DFT results

According to DFT (PBEsol), PtCo$_3$Al$_4$ [Im$\bar{3}$m, #229] has an elastic modulus C$_{44}$ of 136.7 GPa, a maximum local spin moment of 0.457 μB, a VRH Poisson's ratio of 0.316, a polycrystalline longitudinal elastic wave velocity v$_l$ of 6.016 km s⁻¹, a transverse elastic wave velocity in the polycrystal of 3.122 km s⁻¹ and a Debye characteristic temperature from elastic data of 452.4 K.

According to PET-MAD-S 1.6 (machine-learned potential), ordered Ba$_{0.5}$Ca$_{0.5}$F [R$\bar{3}$m, #166] has an elastic modulus C$_{44}$ of 22.31 GPa, a VRH Poisson's ratio of 0.260, a polycrystalline longitudinal elastic wave velocity v$_l$ of 4.656 km s⁻¹, a transverse elastic wave velocity in the polycrystal of 2.651 km s⁻¹ and a Debye characteristic temperature from elastic data of 293.8 K.

At the GAM level, LiNbRuPb [F-43m] shows an elastic modulus C$_{44}$ of 73.36 GPa, a VRH Poisson's ratio of 0.292, a polycrystalline longitudinal elastic wave velocity v$_l$ of 4.551 km s⁻¹, a transverse elastic wave velocity in the polycrystal of 2.467 km s⁻¹ and a Debye characteristic temperature from elastic data of 320.6 K.

According to EAM (force field), Co4PtPd4 [I4/mmm] has an elastic modulus C$_{44}$ of 94.36 GPa, a VRH Poisson's ratio of 0.357, a polycrystalline longitudinal elastic wave velocity v$_l$ of 4.955 km s⁻¹, a transverse elastic wave velocity in the polycrystal of 2.336 km s⁻¹ and a Debye characteristic temperature from elastic data of 330.6 K.

At the MACE-MPA-0 (machine-learned potential) level, Mn$_2$CrIr$_2$CuGa$_2$ [P$\bar{4}$m2, #115] shows an elastic modulus C$_{44}$ of 107.3 GPa, a VRH Poisson's ratio of 0.341, a polycrystalline longitudinal elastic wave velocity v$_l$ of 4.705 km s⁻¹, a transverse elastic wave velocity in the polycrystal of 2.312 km s⁻¹ and a Debye characteristic temperature from elastic data of 322.2 K.

According to PET-OMat-S (machine-learned potential), Ta$_5$Mn$_4$Co [P4/mmm, #123] has an elastic modulus C$_{44}$ of 80.33 GPa, a VRH Poisson's ratio of 0.317, a polycrystalline longitudinal elastic wave velocity v$_l$ of 5.038 km s⁻¹, a transverse elastic wave velocity in the polycrystal of 2.608 km s⁻¹ and a Debye characteristic temperature from elastic data of 357.5 K.

According to SevenNet-l3i5 (machine-learned potential), Pd$_7$Cu [I4/mmm, #139] has an elastic modulus C$_{44}$ of 81.74 GPa, a VRH Poisson's ratio of 0.356, a polycrystalline longitudinal elastic wave velocity v$_l$ of 4.493 km s⁻¹, a transverse elastic wave velocity in the polycrystal of 2.124 km s⁻¹ and a Debye characteristic temperature from elastic data of 288.1 K.

At the MACE-MPA-0 (machine-learned potential) level, AlSiTaO$_6$ [P4$_2$nm, #102] shows an elastic modulus C$_{44}$ of 142.8 GPa, a VRH Poisson's ratio of 0.245, a polycrystalline longitudinal elastic wave velocity v$_l$ of 8.073 km s⁻¹, a transverse elastic wave velocity in the polycrystal of 4.694 km s⁻¹ and a Debye characteristic temperature from elastic data of 728.1 K.